Calculated properties

hexagonal BaCaNH (No. 186) was studied in HSE, where its calculated smallest direct gap equals 2.807 eV and its orientationally averaged effective hole mass (harmonic average) equals 1.802 m0.

Within GLLB-SC, 3R-WS2 (R3m) (+1.5% uniaxial strain along [1-100]) is found to have a calculated smallest direct gap of 2.216 eV. In the lab, unstrained WS2 (3R, R3m) shows a smallest direct gap of 2.06 eV (77 K, A exciton transition energy, exciton binding not added).

WZ AlAs ([0001] axis strained uniaxially by -2%) was studied in PBE0@PBE, where its calculated smallest direct gap equals 2.900 eV. Experimentally, unstrained AlAs (zincblende, F-43m) has a smallest direct gap of 3.03 eV (300 K, excitonic gap, photoluminescence).

Ba2Au2Te2Se (C2/m) (on the lattice of Ba2Ag2Te2Se) was studied in HSE, where its calculated smallest direct gap equals 1.393 eV.

Sr3ZrTi2O9 (P-3m1) (on the lattice of Ba3ZrTi2O9) was studied in HSE, where its calculated smallest direct gap equals 3.817 eV and its orientationally averaged effective hole mass (harmonic average) equals 1.189 m0.

Within HSE, tetragonal Sn<sub>2</sub>Si<sub>5</sub>C (No. 82) ((001)-plane biaxial strain: +3.6%) is found to have a calculated smallest direct gap of 0.559 eV.

orthorhombic Al<sub>8</sub>N<sub>2</sub>P<sub>4</sub>SbAs (No. 42) ([001] axis strained uniaxially by +4.5%) was studied in HSE (remark: doubtful), where its calculated smallest direct gap equals 0.548 eV.

monoclinic BaTa<sub>2</sub>Sb<sub>2</sub>O<sub>11</sub> (No. 8) (cell parameters taken from SrTa<sub>2</sub>Sb<sub>2</sub>O<sub>11</sub>) was studied in HSE, where its calculated smallest direct gap equals 3.850 eV.